{"formula": "Ga2O3 in the amorphous state", "case": "O atom (neighbours Ga at 1.86 Å (which has 5 O), Ga at 1.88 Å (4 O), Ga at 2.01 Å (4 O); 2.1 Å from the defect) at an O vacancy (charge +2; the missing O was bonded to 3 Ga; nearest metals Ga at 1.9 Å, Ga at 2.2 Å, Ga at 2.9 Å, Ga at 3.0 Å and Ga at 3.2 Å)", "xc": "r²SCAN ΔSCF", "remark": "not checked against measurements; a learned potential made the glass; includes a lasting rearrangement of the glass; without the cell's charged background, about 0.2 eV higher per unit of positive charge", "O 1s core-level shift (CLS) from the mean O binding energy in the pristine film [eV]": 0.64}
{"formula": "wurtzite GaN", "sg": "P63mc", "case": "Fe on Ga's site next to Ge on Ga's site, charge +1, spin 5/2, about Cs symmetry, nucleus: Fe with 4 N at 1.95 to 2.01 Å, part of the defect and with the most spin", "xc": "DD-PBE0 on HSE06 geometries", "atomic spin population (Voronoi partitioning) [electrons]": 4.071}
{"formula": "InAl3As4", "sg": "P-43m", "case": "interstitial Ti, an ordered alloy", "xc": "G₀W₀@r²SCAN + r²SCAN relaxation energies", "remark": "a lower state may be missing; less sure for a partly filled d or f shell; a charge may not be stable; an unsure finite-size correction; not converged with the cell's size; not checked against measurements", "(4+/3+) transition level above the valence band [eV]": 0.19}
{"formula": "amorphous In-Ga-Zn oxide (In:Ga:Zn = 1:1:4)", "case": "O atom (neighbours Ga at 1.85 Å (which has 4 O), Zn at 1.93 Å (5 O), Zn at 1.93 Å (4 O)), defect-free, quenched sample 5", "xc": "HSE06 ΔSCF on r²SCAN geometries", "remark": "not checked against measurements; a learned potential made the glass", "O 1s core-level shift (CLS) from the mean O binding energy in the pristine film [eV]": 0.14}
{"formula": "diamond-cubic Ge", "sg": "Fd-3m", "case": "C on Ge's site next to interstitial H, at the measured lattice, charge 0, C3v symmetry, local vibrational mode: the 4th highest of 4", "xc": "DFT-r2SCAN", "kinetic energy distribution (KED) fraction for the C atom in the defect": 0.84, "kinetic energy distribution (KED) fraction for the H atom in the defect": 0.07, "squared amplitude of the normalized mass-weighted eigenvector on a Ge atom 2.06 Å from the defect C, largest of 3 such values": 0.02, "squared amplitude of the normalized mass-weighted eigenvector on a Ge atom 2.06 Å from the defect C, 2nd largest of 3 such values": 0.02, "mode KE fraction on one Ge at 2.06 Å from defect C (3rd highest of 3 values)": 0.02, "angle between ⟨111⟩ and the displacement of the defect C atom [°]": 0}
{"formula": "CaMgSi2O6 in the amorphous state", "case": "reaction Si-O + NH3 → Si-NH2 + H-O of one molecule with one Si-O bond, one 1.65 Å bond screened for low product energy, nearest neighbours 4 O for the attacked Si and 1 Si plus 2 Mg for the leaving O, whose remaining bonds lie 113° and 125° from this one", "xc": "rev-vdW-DF2 on r²SCAN+rVV10 geometries", "remark": "not checked against measurements; a learned potential made the glass; other bonds change too; the search is unsure in glasses with a metal", "relative energy ΔE of the reactant complex (free gas + empty glass = 0) [eV]": 0.00}
{"formula": "ordered AlSb0.5As0.5", "sg": "P-4m2", "case": "Fe interstitial defect, alloy with an ordered atomic arrangement", "xc": "DD-RSH-CAM", "remark": "a lower state may be missing; spin-orbit coupling matters here, and is left out; less sure for a partly filled d or f shell; this method missed its lab check", "(2+/1+) double donor level above the valence band [eV]": 0.80, "(2+/1+) double donor level below the conduction band [eV]": 0.62}
{"formula": "a-In-Ga-O (cation ratio In:Ga = 1:2)", "case": "In atom (bonded to 6 O; 3.68 Å from the defect) at interstitial H (charge -1; as H on metal; nearest metals Ga at 1.6 Å, In at 2.1 Å, Ga at 2.8 Å, Ga at 2.8 Å and Ga at 2.8 Å)", "xc": "HSE06 on r²SCAN geometries", "remark": "such values missed their lab check, which had only other elements; a learned potential made the glass; usually not the lowest form at this charge; the sign means little, as η is near 1", "nuclear quadrupole interaction constant C_Q(¹¹⁵In) [MHz]": 126}
{"formula": "monoclinic zirconia", "sg": "P21/c", "case": "C interstitial defect, total magnetization (μB): 1 for q = +1, 0 for q = 0", "xc": "DFT-HSE06", "remark": "one charge is never the lowest (negative U); such energies were too low in their lab check", "photon energy of vertical emission on electron capture at charge +1, if radiative [eV]": 0.32, "E_abs for electron photoemission to the conduction band from q = 0 (vertical) [eV]": 3.04}
{"formula": "MgO (magnesium oxide)", "case": "defect pair of a Na-for-Mg substitution and a B-for-Mg substitution, lowest formation energy configuration for each q", "xc": "DFT-HSE06", "remark": "the supercell may bias an open shell's anisotropy; a charge isn't stable at this strain; not checked against measurements", "ε(0/-1) − E_VBM at +2% (001) biaxial strain, lowest-energy orientation [eV]": 6.297}
{"formula": "loss of one H atom from adsorbed CHOH to the surface, forming HCO* and H*, on Si-terminated Mo5Si3(110)", "xc": "r²SCAN+rVV10//rev-vdW-DF2", "remark": "the same calculation in rev-vdW-DF2 missed its lab check", "E_a from the adsorbed reactant [eV]": 0.83}
{"formula": "ZrC", "sg": "Fm-3m", "case": "Pd migration by the vacancy mechanism, on C's site, paired with a vacancy of C", "xc": "RPBE on r²SCAN geometries", "remark": "the same calculation in r2SCAN missed its lab check", "Q at fixed vacancy concentration [eV]": 2.76}
{"formula": "a-In-Zn-O (cation ratio In:Zn = 1:1)", "case": "19 O atoms (those within 4 Å of the defect) at an O vacancy with one H 4.2 Å away (charge +1; as H on metal; the missing O was bonded to 3 In and 1 Zn; the metals nearest to the vacant site are In at 2.0 Å, In at 2.3 Å, In at 2.5 Å, Zn at 2.6 Å and Zn at 2.6 Å)", "xc": "DFT-r2SCAN", "remark": "not checked against measurements; a learned potential made the glass; without the cell's charged background, about 0.2 eV higher per unit of positive charge", "mean O 1s ΔBE (initial state, same atoms, defective minus defect-free) [eV]": -0.04}
{"formula": "OsAl", "sg": "Pm-3m", "case": "V_Al–I complex", "xc": "r²SCAN+rVV10 on rescaled r²SCAN geometries", "remark": "not checked against measurements; the lowest interstitial has a host atom off its site, which may take a high barrier to reach; the small cell strains the interstitial, raising its energy; the lone vacancy reconstructs, with one Os atom moved from its own site to a site of Al", "log₁₀ c_v for 50% I trapping at 100 °C (c_v in vacancies per host atom)": -119.1, "log₁₀ c_v for 50% I trapping at 400 °C (c_v in vacancies per host atom)": -65.3, "log₁₀ c_v for 50% I trapping at 800 °C (c_v in vacancies per host atom)": -40.3}
{"formula": "a shorted capacitor of polar (Pca21) Hf0.5Zr0.5O2 (111) between Ir(111) electrodes", "case": "6 cation planes thick, ordered alloy, fcc Ir strained to fit the film, abrupt single-domain model, polarization counted from cubic fluorite, with 1/2 N added for each outermost cation at its top interface, polarized away from the top interface", "xc": "r²SCAN+rVV10", "remark": "not checked against measurements; includes any change in the interface's reconstruction", "uncorrected N incorporation energy at the stoichiometric interface, referenced to N2 at 0 K [eV per N added]": 0.31}
{"formula": "Ni3Si (trinickel silicide)", "sg": "Pm-3m", "case": "W diffusing by the vacancy mechanism, occupying the Ni lattice site, associated with a missing Ni atom", "xc": "RPBE on r²SCAN geometries", "remark": "the same calculation in r2SCAN missed its lab check; an upper bound", "Q at fixed vacancy concentration [eV]": 0.64}